DFT results

amorphous InGaZnO4 quenched at 3 K/ps, Ga atom (neighbours O at 1.82, 1.85 and 1.87 Å; nearest metal Zn at 3.04 Å; 1.8 Å from the defect) with the most spin in its sphere at an O vacancy (charge +1; the missing O was bonded to 1 In and 2 Ga; nearest metals Ga at 1.8 Å, Ga at 2.0 Å, In at 2.5 Å, In at 3.2 Å and Ga at 3.7 Å); LAK on r2SCAN geometries (remark: not checked against measurements; a learned potential made the glass; the isotropic part lacks core polarization; this form is never the stable one in HSE06); ⁶⁹Ga isotropic hyperfine coupling constant 1003 MHz; gallium-69 principal hyperfine value of least magnitude 945 MHz; ⁶⁹Ga hyperfine principal value (intermediate in magnitude) 947 MHz; principal ⁶⁹Ga HFCC (largest in magnitude) 1116 MHz
amorphous Ga2O3, Ga atom (neighbours O at 1.92, 1.96, 1.97, 2.09, 2.14 and 2.17 Å; nearest metal Ga at 3.08 Å; 4.97 Å from the defect) at interstitial H (charge 0; as a hydroxyl; nearest metals Ga at 2.4 Å, Ga at 2.6 Å, Ga at 2.6 Å, Ga at 3.2 Å and Ga at 3.2 Å); LAK on r2SCAN geometries (remark: not checked against measurements; a learned potential made the glass; the isotropic part lacks core polarization; this form is never the stable one in HSE06); ⁶⁹Ga isotropic hyperfine coupling constant 224 MHz; gallium-69 principal hyperfine value of least magnitude 219 MHz; ⁶⁹Ga hyperfine principal value (intermediate in magnitude) 220 MHz; principal ⁶⁹Ga HFCC (largest in magnitude) 233 MHz
amorphous InGaO_x (In/Ga = 1/5), Ga atom (neighbours O at 1.85, 1.85, 1.86 and 1.93 Å; nearest metal Ga at 3.05 Å; 4.61 Å from the defect) at an O vacancy (charge +1; the missing O was bonded to 1 In and 2 Ga; nearest metals Ga at 1.8 Å, Ga at 2.0 Å, In at 2.1 Å, Ga at 3.6 Å and Ga at 3.6 Å); HSE06 on r2SCAN geometries (remark: not checked against measurements; a learned potential made the glass; this method's Ga and In couplings were 30 to 70% too small in two measured radicals; the isotropic part lacks core polarization; this form is never the stable one in HSE06); ⁶⁹Ga isotropic hyperfine coupling constant 53.6 MHz; gallium-69 principal hyperfine value of least magnitude 50.7 MHz; ⁶⁹Ga hyperfine principal value (intermediate in magnitude) 51.2 MHz; principal ⁶⁹Ga HFCC (largest in magnitude) 58.7 MHz
amorphous GaZnO_x (Ga/Zn = 5/1), Ga atom (neighbours O at 1.81, 1.84, 1.85 and 1.91 Å; H at 2.04 Å; nearest metal Zn at 3.04 Å; 2.04 Å from the defect) at interstitial H (charge 0; as H on metal; nearest metals Ga at 2.0 Å, Ga at 2.1 Å, Ga at 2.3 Å, Ga at 2.5 Å and Ga at 3.0 Å); LAK on r2SCAN geometries (remark: a learned potential made the glass; the isotropic part lacks core polarization; this form is never the stable one in HSE06); ⁶⁹Ga isotropic hyperfine coupling constant -130 MHz; gallium-69 principal hyperfine value of least magnitude -120 MHz; ⁶⁹Ga hyperfine principal value (intermediate in magnitude) -133 MHz; principal ⁶⁹Ga HFCC (largest in magnitude) -136 MHz